We ran DFT-r2SCAN on the strontium nickel silicide Sr₂NiSi₂ (C2/m) and found that its formation energy is -0.5 eV per atom.